First-principles data

According to DFT-r2SCAN, Mg substituting for Al at the Σ3 (111)[1-10] symmetric tilt grain boundary in CsCl-type NiAl (1.76 solute atoms per nm²) has a shortest Mg-Ni distance of 2.66 Å, a shortest Mg-Al distance of 2.93 Å, a Bader charge of the Mg solute of 1.60 e and an expansion normal to the boundary, relative to the clean one of 0.04 Å.